DFT results

Au6ZnBi (P4/mmm) was studied in DFT (r2SCAN), where its reflectance at 450 nm equals 64 %, its reflectance at 550 nm equals 68 %, its reflectance at 633 nm equals 74 % and its reflectance at 650 nm equals 74 %.
orthorhombic La2PdCu5 (Cmcm) was studied in DFT (r2SCAN), where its electronic density of states at the Fermi level N(E_F) equals 0.52 per eV per atom.
Within r2SCAN+rVV10, rhombohedral RbK2BiBr6 (R3) is found to have a C15 of 0.8 GPa.
rhombohedral magnesium titanium phosphate (MgTi4(PO4)6) (R-3) was studied in DFT (r2SCAN), where its ∂E_g/∂p equals 34.4 meV/GPa, its calculated band gap volume deformation potential equals -3.69 eV, its calculated hydrostatic deformation potential of the lowest direct gap (dE/d ln V) equals -3.62 eV and its bulk modulus B equals 107 GPa.
monoclinic phthalimide potassium salt (C8H4KNO2) (P21/c) was studied in r2SCAN+rVV10, where its modulus of rigidity (G) equals 7.1 GPa, its Young's modulus E equals 18.6 GPa, its Poisson's coefficient ν equals 0.30, its mass density equals 1.72 g/cm³, its bulk modulus B equals 15.0 GPa and its universal anisotropy index (5G_V/G_R + K_V/K_R − 6) equals 1.9.
monoclinic Ba2Pd6AgSi (C2/m) was studied in DFT (r2SCAN), where its modulus of rigidity (G) equals 27.3 GPa, its Young's modulus E equals 73.0 GPa, its Poisson's coefficient ν equals 0.34, its mass density equals 7.97 g/cm³, its bulk modulus B equals 72.7 GPa and its universal anisotropy index (5G_V/G_R + K_V/K_R − 6) equals 0.35.
orthorhombic Y2Pt (Pnma) was studied in DFT (r2SCAN), where its electronic density of states at the Fermi level N(E_F) equals 0.93 per eV per atom.
Within DFT (r2SCAN), monoclinic Ca2Ga2Al (C2/m) is found to have an absorption cross section per unit volume of a small sphere in water from 400 to 700 nm of 15 μm²/μm³ and an absorption cross section per unit volume of a small sphere in water from 700 to 1350 nm of 5.2 μm²/μm³.